1. RuCu₃ intermetallic (space group P6̄m2): vdW-DF-C09 cell volume per atom 12.1 A^3/atom
2. ScZrBi intermetallic (space group P4/nmm): N12 D(E) averaged from about 0.2 eV below to about 0.2 eV above EF 0.913 states/eV per atom
3. Li₃CeBi₂ intermetallic (space group P3̄m1), (101̄0) biaxial strain, ε = +0.75%: HISS net magnetic moment μ 0.17 μB per atom
4. KGaSe₂ (potassium gallium selenide) (space group I4/mcm): HISS conduction-band effective mass 0.40 m_0